First-principles data

1. w-AlN, O_N–Si_Al, charge -1, spin 1/2, about Cs symmetry, nucleus: Al with 4 N at 1.88 to 1.90 Å, 3.26 Å from the atom with the most spin, mean of 2 alike: PBEsol on HSE06 geometries ²⁷Al C_Q 2.07 MHz, Voronoi spin population of the atom 0.013 electrons
2. alpha-Al2O3 (R-3c), C_O–Cu_i, charge +1, spin 1, about C1 symmetry, nucleus: Al with 5 O at 1.84 to 2.04 Å and 1 C at 2.02 Å, 2.02 Å from the atom with the most spin: DD-PBE0 on HSE06 geometries ²⁷Al C_Q -9.62 MHz, Voronoi spin population of the atom 0.021 electrons